Crystal	Space group	Case	Functional	Cell volume per atom [A^3/atom]
Gd1 O2 Y1	#160	ε_biax = +2% in the (0001) plane	GGA-PBE	19.5
NbMoS2Se2	P-6m2	-	PBE+D3(BJ)	19.1